| Formula | System | Functional | Remark | Result |
|---|---|---|---|---|
| reduced-density amorphous InGaZnO4 (ρ = 5.24 g cm⁻³) | In atom (with a share of the trapped electrons; neighbours O at 2.11, 2.15 and 2.17 Å; nearest metal Ga at 2.61 Å; 3.44 Å from the defect) at an O vacancy holding one H (charge -1; as H on metal; the missing O was bonded to 2 Ga and 1 Zn; nearest metals Ga at 1.7 Å, Ga at 1.8 Å, Zn at 3.1 Å, Zn at 3.3 Å and In at 3.4 Å) | LAK on r2SCAN geometries | such values missed their lab check, which had only other elements; a learned potential made the glass; metals trap two of the electrons, and in HSE06 such forms are almost never as stable as charge +1; the sign means little, as η is near 1 | nuclear quadrupole interaction constant C_Q(¹¹⁵In) 264 MHz; quadrupole asymmetry parameter η 0.93 |
| amorphous In-Zn oxide (In:Zn = 1:2) | In atom (with a share of the trapped electrons; neighbours O at 2.13, 2.14, 2.25 and 2.31 Å; nearest metal In at 3.00 Å; 4.82 Å from the defect) at an O vacancy holding one H (charge -1; as H on metal; the missing O was bonded to 2 In and 2 Zn; nearest metals Zn at 1.9 Å, Zn at 2.0 Å, In at 2.2 Å, In at 2.4 Å and Zn at 3.3 Å) | LAK on r2SCAN geometries | such values missed their lab check, which had only other elements; a learned potential made the glass; it may ionize in a larger cell; metals trap two of the electrons, and in HSE06 such forms are almost never as stable as charge +1 | nuclear quadrupole interaction constant C_Q(¹¹⁵In) 255 MHz; quadrupole asymmetry parameter η 0.51 |
| amorphous In-Ga-Zn-O (In:Ga:Zn = 4:2:3) | In atom (bonded to 6 O; 3.67 Å from the defect) at an O vacancy holding one H (charge +1; as H on metal; the missing O was bonded to 3 In and 1 Zn; nearest metals In at 2.1 Å, In at 2.3 Å, Zn at 2.4 Å, In at 2.7 Å and Zn at 3.1 Å) | HSE06 on r2SCAN geometries | such values missed their lab check, which had only other elements; a learned potential made the glass | nuclear quadrupole interaction constant C_Q(¹¹⁵In) -121 MHz |
| amorphous In-Ga-Zn oxide (In:Ga:Zn = 2:1:1) | In atom (bonded to 5 O; to 4 O without the defect; 3.26 Å from the defect) at an O vacancy holding one H (charge -1; as H on metal; the missing O was bonded to 3 In and 1 Zn; nearest metals In at 2.0 Å, In at 2.1 Å, Zn at 2.3 Å, In at 2.5 Å and Zn at 3.3 Å) | r2SCAN | such values missed their lab check, which had only other elements; a learned potential made the glass; it may ionize in a larger cell; metals trap two of the electrons, and in HSE06 such forms are almost never as stable as charge +1; includes a lasting rearrangement of the glass | nuclear quadrupole interaction constant C_Q(¹¹⁵In) -167 MHz; quadrupole asymmetry parameter η 0.13 |
| In2O3 with an amorphous structure | In atom (bonded to 5 O; 3.76 Å from the defect) at an O vacancy holding two H (charge +2; as one H on metal and a hydroxyl; the missing O was bonded to 4 In; nearest metals In at 2.1 Å, In at 2.5 Å, In at 2.8 Å, In at 2.9 Å and In at 3.5 Å) | LAK on r2SCAN geometries | such values missed their lab check, which had only other elements; a learned potential made the glass | nuclear quadrupole interaction constant C_Q(¹¹⁵In) 189 MHz |
| amorphous In-Ga-Zn-O (In:Ga:Zn = 2:2:1) | In atom (bonded to 6 O at 2.09 to 2.39 Å), quenched structure 6, no defects | r2SCAN | such values missed their lab check, which had only other elements; a learned potential made the glass | nuclear quadrupole interaction constant C_Q(¹¹⁵In) 225 MHz; quadrupole asymmetry parameter η 0.68 |
| amorphous In-Ga-Zn-O (In:Ga:Zn = 3:1:1) | In atom (with a share of the trapped electrons; neighbours O at 2.15 and 2.18 Å; nearest metal Zn at 2.85 Å; 1.23 Å from the defect) at an O vacancy (charge 0; the missing O was bonded to 1 In and 3 Zn; nearest metals In at 1.2 Å, Zn at 2.0 Å, Zn at 2.4 Å, Zn at 2.8 Å and Zn at 3.3 Å) | HSE06 on r2SCAN geometries | such values missed their lab check, which had only other elements; a learned potential made the glass; the sign means little, as η is near 1 | nuclear quadrupole interaction constant C_Q(¹¹⁵In) 461 MHz; quadrupole asymmetry parameter η 0.96 |
| amorphous In-Ga-Zn oxide (In:Ga:Zn = 3:1:2) | In atom (bonded to 5 O; 3.96 Å from the defect) at interstitial H (charge -1; as H on metal; nearest metals Zn at 1.6 Å, Zn at 1.7 Å, Ga at 3.1 Å, In at 3.3 Å and In at 3.3 Å) | r2SCAN | such values missed their lab check, which had only other elements; a learned potential made the glass; usually not the lowest form at this charge | nuclear quadrupole interaction constant C_Q(¹¹⁵In) 328 MHz; quadrupole asymmetry parameter η 0.15 |
| amorphous In-Zn oxide (In:Zn = 5:1) | In atom (bonded to 6 O; 2.54 Å from the defect) (the higher in coupling of 2 such) at interstitial H (charge +1; as a hydroxyl; nearest metals Zn at 2.2 Å, In at 2.5 Å, In at 2.5 Å, Zn at 2.7 Å and In at 2.8 Å) | LAK on r2SCAN geometries | such values missed their lab check, which had only other elements; a learned potential made the glass | nuclear quadrupole interaction constant C_Q(¹¹⁵In) 166 MHz |
| amorphous In-Ga-Zn-O (In:Ga:Zn = 5:1:3) | In atom (bonded to 5 O; 3.88 Å from the defect) at interstitial H (charge -1; as a hydroxyl; nearest metals Zn at 2.4 Å, In at 2.6 Å, In at 2.7 Å, In at 2.7 Å and In at 2.8 Å) | r2SCAN | such values missed their lab check, which had only other elements; a learned potential made the glass; it may ionize in a larger cell; metals trap two of the electrons, and in HSE06 such forms are almost never as stable as charge +1 | nuclear quadrupole interaction constant C_Q(¹¹⁵In) 172 MHz; quadrupole asymmetry parameter η 0.50 |